DFT results

An F atom (in F3S; bonded to S; F-S 1.59 Å) of reacted SF4 (split into F3S (on Ge) and F (on Si)) on Si0.5Ge0.5(100)-(2×1), with one H on each dimer atom (coverage 0.82 per nm²) was studied in r²SCAN+rVV10 (remark: one random arrangement of the alloy; other products may be lower), where its vertical distance above the highest heavy atom of the adsorbate-free surface equals 2.8 Å. Within r²SCAN+rVV10, an F atom (bonded to C; F-C 1.36 Å; one of 3 alike) of intact adsorbed hexafluorobutadiene on AlN(10-10) (clean surface) (coverage 1.08 per nm²) (remark: at best metastable, as a reacted form is lower) is found to have a vertical distance above the highest heavy atom of the adsorbate-free surface of 2.0 Å. Within r²SCAN+rVV10, a Ru atom (bonded to 4 C, and to 2 Ru and 2 Al of the surface) of intact adsorbed (benzene)(1,3-cyclohexadiene)ruthenium on RuAl(110) (clean surface) (coverage 1.00 per nm²) (remark: partly dissociated, with a bond stretched by over 18%; at best metastable, as a reacted form is lower) is found to have a vertical distance above the highest heavy atom of the adsorbate-free surface of 1.8 Å.